Calculated properties

According to transition-state theory on HSE06-D3(BJ)//r²SCAN+rVV10, the reaction N-H* + Ru(EtCp)(dmpd) → N-Ru(EtCp)* + Hdmpd (Ru(EtCp)(dmpd) = (2,4-dimethylpentadienyl)(ethylcyclopentadienyl)ruthenium) at a full inhibitor layer of acetic acid (bound by AcOH + NH2* → C2H3O2* + NH3; 4.3 per nm²), less one molecule per cell, on amorphous Si3N4 with 4.3 NH2 and 4.3 NH per nm² (1.16 nm² cell, gas at 10 Pa) (remark: not checked against measurements; from a constrained structure, not a true saddle; its edge-sharing tetrahedra may be unusually reactive; one patch of a glass that a learned potential made; the slab has a lower form; with estimated vibrations) has an activation energy for reaction out of the adsorbed state from the Arrhenius equation at 250 °C of 3.22 eV, a log10[k(250 °C)/s⁻¹] for the adsorbed precursor state reacting of -16.7, a log10(k_−1/s⁻¹) for the reverse step at 250 °C of 5.3 and a log10 of the probability of reaction per gas-surface collision at 250 °C of -26.4.

According to transition-state theory on ωB97M-V//r²SCAN+rVV10, the reaction [C2H2N3]* + MoO2Cl2 → Cl* + [C2H2N3]MoO2Cl at a full inhibitor layer of 1,2,4-triazole (bound by triazole + OH* → C2H2N3* + H2O; 3.4 per nm²) on amorphous SiO2 with 4.1 OH per nm² (1.45 nm² cell, gas at 10 Pa) (remark: not checked against measurements; from a constrained structure, not a true saddle; one patch of a glass that a learned potential made; the slab has a lower form; with estimated vibrations) has an activation energy for reaction out of the adsorbed state from the Arrhenius equation at 400 °C of 1.80 eV, a log10[k(400 °C)/s⁻¹] for the adsorbed precursor state reacting of -0.2, a log10(k_−1/s⁻¹) for the reverse step at 400 °C of 5.3 and a log10 of the probability of reaction per gas-surface collision at 400 °C of -10.7.

At the transition-state theory on rev-vdW-DF2//r²SCAN+rVV10 level, the reaction C5H14NSi* + NH3 → SiMe3(NMe2) + NH2* at a full inhibitor layer of (dimethylamino)trimethylsilane (bound by SiMe3(NMe2) → SiC5H14N* + ½ H2; 2.0 per nm²) on clean (110) facet of W (10 Pa gas pressure, 1.48 nm² cell) (remark: r2SCAN+rVV10 missed its lab check on layers' densities and losses; includes a rearrangement of the surface) shows an activation energy for reaction out of the adsorbed state from the Arrhenius equation at 250 °C of 0.98 eV and a log10[k(250 °C)/s⁻¹] for the adsorbed precursor state reacting of 2.6.

According to transition-state theory on rev-vdW-DF2//r²SCAN+rVV10, the reaction WF6 → WF5* + F* at a full inhibitor layer of aniline (bound by aniline → C6H6N* + ½ H2; 4.5 per nm²) on bare TiN(100) (1.78 nm² cell, gas at 10 Pa) (remark: not checked against measurements; from a constrained structure, not a true saddle; the top may be a constrained point on the way into the layer; with estimated vibrations) has an activation energy for reaction out of the adsorbed state from the Arrhenius equation at 400 °C of 1.67 eV, a log10[k(400 °C)/s⁻¹] for the adsorbed precursor state reacting of -0.3 and a log10 of the probability of reaction per gas-surface collision at 400 °C of -13.3.

At the transition-state theory on HSE06-D3(BJ)//r²SCAN+rVV10 level, the reaction O-H* + RuO4 → O-RuO3(OH)* on amorphous HfO2 with 6.7 OH per nm² (1.19 nm² cell, gas at 10 Pa) (remark: r2SCAN+rVV10 missed its lab check on sticking probabilities; a structure isn't fully relaxed; one patch of a glass that a learned potential made) shows an activation energy for reaction out of the adsorbed state from the Arrhenius equation at 250 °C of 1.43 eV, a log10[k(250 °C)/s⁻¹] for the adsorbed precursor state reacting of -2.4 and a log10(forward TOF / s⁻¹) at 250 °C, without the back reaction of -7.7.

At the transition-state theory on optB88-vdW//r²SCAN+rVV10 level, the reaction Ru(tmm)(CO)3 → Ru(tmm)(CO)2* + CO* (Ru(tmm)(CO)3 = tricarbonyl(trimethylenemethane)ruthenium) at a full inhibitor layer of hexanethiol (bound by HexSH → C6H13S* + ½ H2; 5.7 per nm²) on clean (0001) facet of Ru (10 Pa gas pressure, 1.57 nm² cell) (remark: not checked against measurements; a higher saddle may lie on the way; a spectator ligand has slipped on or left its metal; the inhibitors move aside, over an unknown barrier; with estimated vibrations) shows an activation energy for reaction out of the adsorbed state from the Arrhenius equation at 250 °C of 2.86 eV, a log10[k(250 °C)/s⁻¹] for the adsorbed precursor state reacting of -15.1, a log10(k_−1/s⁻¹) for the reverse step at 250 °C of 3.9 and a log10(forward TOF / s⁻¹) at 250 °C, without the back reaction of -25.6.

At the transition-state theory on rev-vdW-DF2//r²SCAN+rVV10 level, the reaction O-H* + MoCl5 → O-MoCl4* + HCl at a full inhibitor layer of acetylacetone (enol) (bound by Hacac + OH* → C5H7O2* + H2O; 3.0 per nm²), less one molecule per cell, on hydroxylated m-ZrO2(-111) with 4.5 bridging OH/nm² (10 Pa gas pressure, 1.33 nm² cell) (remark: not checked against measurements; from a constrained structure, not a true saddle; the reference layer relaxed to a lower form; the top may be a constrained point on the way into the layer; with estimated vibrations) shows an activation energy for reaction out of the adsorbed state from the Arrhenius equation at 400 °C of 0.59 eV, a log10[k(400 °C)/s⁻¹] for the adsorbed precursor state reacting of 6.8, a log10(k_−1/s⁻¹) for the reverse step at 400 °C of 4.7 and a log10 of the probability of reaction per gas-surface collision at 400 °C of -5.8.

According to transition-state theory on ωB97M-V//r²SCAN+rVV10, the reaction Cl* + Ge2H6 → H* + GeH2(GeH3)Cl on Si(100)-(2×1), with one Cl on each dimer atom (1.18 nm² cell, gas at 10 Pa) (remark: r2SCAN+rVV10 missed its lab check on sticking probabilities) has an activation energy for reaction out of the adsorbed state from the Arrhenius equation at 250 °C of 1.49 eV, a log10[k(250 °C)/s⁻¹] for the adsorbed precursor state reacting of -3.0, a log10(k_−1/s⁻¹) for the reverse step at 250 °C of 0.6 and a log10 of the probability of reaction per gas-surface collision at 250 °C of -16.6.

At the transition-state theory on ωB97M-V//r²SCAN+rVV10 level, the reaction C4H10O3P* + H2 → BuPO3H2 + H* at a full inhibitor layer of butylphosphonic acid (bound by BuPO3H2 + OH* → PC4H10O3* + H2O; 4.7 per nm²) on amorphous Ta2O5 with 4.7×10¹⁴ OH/cm² (10 Pa gas pressure, 1.27 nm² cell) (remark: r2SCAN+rVV10 missed its lab check on layers' densities and losses; one patch of a glass that a learned potential made; the reference surface relaxed to a lower form; the slab has a lower form) shows an activation energy for reaction out of the adsorbed state from the Arrhenius equation at 250 °C of 1.10 eV, a log10[k(250 °C)/s⁻¹] for the adsorbed precursor state reacting of 0.7, a log10(k_−1/s⁻¹) for the reverse step at 250 °C of 12.0, a −kB d ln k_des/d(1/T) of the gaseous product at 250 °C of 1.99 eV, a log10 of the desorption rate constant of the gaseous product in s⁻¹ at 250 °C of 2.2 and a log10 of the probability of reaction per gas-surface collision at 250 °C of -21.5.

At the transition-state theory on optB88-vdW//r²SCAN+rVV10 level, the reaction O-H* + HfCl4 → O-HfCl3* + HCl at a full inhibitor layer of acetylacetone (enol) (bound by Hacac + OH* → C5H7O2* + H2O; 2.5 per nm²) on disordered RuO2 layer on Ru(0001), with 3.8 OH per nm² (a model of ruthenium's native oxide) (1.57 nm² cell, gas at 10 Pa) (remark: not checked against measurements; from a constrained structure, not a true saddle; its electronic state is in doubt; one patch of a glass that a learned potential made; the true top may be higher; with estimated vibrations) shows an activation energy for reaction out of the adsorbed state from the Arrhenius equation at 250 °C of 0.64 eV, a log10[k(250 °C)/s⁻¹] for the adsorbed precursor state reacting of 6.9 and a log10 of the probability of reaction per gas-surface collision at 250 °C of 0.0.

At the transition-state theory on optB88-vdW//r²SCAN+rVV10 level, the reaction SiMe3(NEt2) → C7H18NSi* + H* (by C-H scission; SiMe3(NEt2) = (diethylamino)trimethylsilane) on bare Cu(111) (0.88 nm² cell, gas at 10 Pa) (remark: r2SCAN+rVV10 missed its lab check on sticking probabilities) shows an activation energy for reaction out of the adsorbed state from the Arrhenius equation at 250 °C of 0.61 eV, a log10[k(250 °C)/s⁻¹] for the adsorbed precursor state reacting of 6.9, a log10(k_−1/s⁻¹) for the reverse step at 250 °C of 12.5 and a log10 of the probability of reaction per gas-surface collision at 250 °C of -3.0.

According to transition-state theory on r²SCAN+rVV10, the reaction O-H* + hexyne → O-(hexyne·H)* (hexyne = 3-hexyne) on a-WO3 surface (4.1 OH nm⁻²) representing the native oxide of tungsten (10 Pa gas pressure, 1.46 nm² cell) (remark: this method missed its lab check on sticking probabilities; one patch of a glass that a learned potential made) has an activation energy for reaction out of the adsorbed state from the Arrhenius equation at 250 °C of 0.93 eV, a log10(ν / s⁻¹) of the reaction out of the adsorbed state at 250 °C of 12.2, a log10[k(250 °C)/s⁻¹] for the adsorbed precursor state reacting of 3.2, a log10(k_−1/s⁻¹) for the reverse step at 250 °C of -3.3 and a log10(forward TOF / s⁻¹) at 250 °C, without the back reaction of -1.6.

According to transition-state theory on HSE06-D3(BJ)//r²SCAN+rVV10, the reaction O-[C6H15Si]* + MoCl5 → O-MoCl4* + [C6H15Si]Cl at a full inhibitor layer of butyl(dimethylamino)dimethylsilane (bound by SiMe2(nBu)(NMe2) + H* → SiC6H15* + C2H7N; 2.7 per nm²) on amorphous Al2O3 with 7.2×10¹⁴ OH/cm² (10 Pa gas pressure, 1.11 nm² cell) (remark: not checked against measurements; an unconfirmed saddle; one patch of a glass that a learned potential made; the slab has a lower form; with estimated vibrations) has an activation energy for reaction out of the adsorbed state from the Arrhenius equation at 400 °C of 1.74 eV, a log10[k(400 °C)/s⁻¹] for the adsorbed precursor state reacting of -2.7, a log10(k_−1/s⁻¹) for the reverse step at 400 °C of 2.3 and a log10 of the probability of reaction per gas-surface collision at 400 °C of -15.0.

At the transition-state theory on r²SCAN+rVV10 level, the reaction [C4H9S]* + MoO2Cl2 → Cl* + [C4H9S]MoO2Cl at a full inhibitor layer of butanethiol (bound by BuSH → C4H9S* + ½ H2; 5.4 per nm²) on clean (111) facet of Pt (10 Pa gas pressure, 1.67 nm² cell) (remark: not checked against measurements; from a constrained structure, not a true saddle; the top may be a constrained point on the way into the layer; with estimated vibrations) shows an activation energy for reaction out of the adsorbed state from the Arrhenius equation at 400 °C of 1.64 eV, a log10(ν / s⁻¹) of the reaction out of the adsorbed state at 400 °C of 12.2, a log10[k(400 °C)/s⁻¹] for the adsorbed precursor state reacting of -0.1 and a log10 of the probability of reaction per gas-surface collision at 400 °C of -13.2.

At the transition-state theory on r²SCAN+rVV10 level, the reaction MoO2Cl2 → MoOCl2* + O* at a full inhibitor layer of pivalic acid (bound by tBuCOOH → C5H9O* + O* + ½ H2; 2.6 per nm²) on clean (110) facet of Mo (10 Pa gas pressure, 1.54 nm² cell) (remark: not checked against measurements; from a constrained structure, not a true saddle; the inhibitors move aside, over an unknown barrier; the rate leaves out the wait in a deeper state, so may be far too fast; the top may be a constrained point on the way into the layer; with estimated vibrations) shows an activation energy for reaction out of the adsorbed state from the Arrhenius equation at 400 °C of 0.35 eV, a log10(ν / s⁻¹) of the reaction out of the adsorbed state at 400 °C of 12.2, a log10[k(400 °C)/s⁻¹] for the adsorbed precursor state reacting of 9.6, a log10(k_−1/s⁻¹) for the reverse step at 400 °C of -5.6 and a log10 of the probability of reaction per gas-surface collision at 400 °C of -4.4.

At the transition-state theory on rev-vdW-DF2//r²SCAN+rVV10 level, the reaction O-H* + SiMe2(NMe2)2 → O-SiMe2(NMe2)* + HNMe2 (SiMe2(NMe2)2 = bis(dimethylamino)dimethylsilane) on Cu2O(100) with 5.6×10¹⁴ cm⁻² bridging OH (copper native oxide model) (10 Pa gas pressure, 1.43 nm² cell) (remark: this method missed its lab check on sticking probabilities) shows an activation energy for reaction out of the adsorbed state from the Arrhenius equation at 250 °C of 0.88 eV, a log10[k(250 °C)/s⁻¹] for the adsorbed precursor state reacting of 3.7, a log10(k_−1/s⁻¹) for the reverse step at 250 °C of -2.9 and a log10 of the probability of reaction per gas-surface collision at 250 °C of -8.2.

At the transition-state theory on r²SCAN+rVV10 level, the reaction CoCp2 → C10H9Co* + H* (by C-H scission; CoCp2 = bis(cyclopentadienyl)cobalt) at a full inhibitor layer of acetylacetone (enol) (bound by Hacac → C5H7O2* + ½ H2; 2.7 per nm²) on clean (0001) facet of Co (10 Pa gas pressure, 1.47 nm² cell) (remark: not checked against measurements; the inhibitors move aside, over an unknown barrier; with estimated vibrations) shows an activation energy for reaction out of the adsorbed state from the Arrhenius equation at 250 °C of 2.77 eV, a log10(ν / s⁻¹) of the reaction out of the adsorbed state at 250 °C of 11.2, a log10[k(250 °C)/s⁻¹] for the adsorbed precursor state reacting of -15.5 and a log10 of the probability of reaction per gas-surface collision at 250 °C of -27.1.

According to transition-state theory on HSE06-D3(BJ)//r²SCAN+rVV10, the reaction O-H* + Ti(NMe2)4 → O-Ti(NMe2)3* + HNMe2 (Ti(NMe2)4 = tetrakis(dimethylamido)titanium) at a full inhibitor layer of aniline (bound by aniline + OH* → C6H6N* + H2O; 2.7 per nm²) on amorphous TiO2 with 4.1×10¹⁴ OH/cm² (10 Pa gas pressure, 1.46 nm² cell) (remark: not checked against measurements; one patch of a glass that a learned potential made; the top may be a constrained point on the way into the layer; with estimated vibrations) has an activation energy for reaction out of the adsorbed state from the Arrhenius equation at 250 °C of 0.63 eV, a log10[k(250 °C)/s⁻¹] for the adsorbed precursor state reacting of 2.0 and a log10 of the probability of reaction per gas-surface collision at 250 °C of -5.3.

At the transition-state theory on HSE06-D3(BJ)//r²SCAN+rVV10 level, the reaction O-H* + Hf(NMe2)4 → O-Hf(NMe2)3* + HNMe2 (with further changes of bonds; Hf(NMe2)4 = tetrakis(dimethylamido)hafnium) on amorphous Si2N2O with 1.7 NH2, 3.4 OH and 3.4 NH per nm² (1.18 nm² cell, gas at 10 Pa) (remark: r2SCAN+rVV10 missed its lab check on sticking probabilities; crowded by its periodic images; its edge-sharing tetrahedra may be unusually reactive; one patch of a glass that a learned potential made; the adsorbed molecule has a nearly broken bond; the slab has a lower form; with estimated vibrations) shows an activation energy for reaction out of the adsorbed state from the Arrhenius equation at 250 °C of 0.16 eV and a log10[k(250 °C)/s⁻¹] for the adsorbed precursor state reacting of 9.8.